First-principles data

AgNbCl₆ in P312 by vdW-DF-cx -> volume 23.9 Å³/atom
NiIn₂S₄ in Imma by r²SCAN+rVV10 -> volume 20.7 Å³/atom